Simulation summary

Compound & Space group & Method & Result \\
\hline
RuFe2ZnC & P4/mmm & BLYP & density of states within about 0.2 eV of the Fermi level 0.669 states/eV per atom; spin polarisation near the Fermi level -71.00 %; largest spin moment on one atom 1.926 μB \\
Ta3NbRu2 & C2/m & DFT-LDA & density of states within about 0.4 eV of the Fermi level 0.829 states/eV per atom \\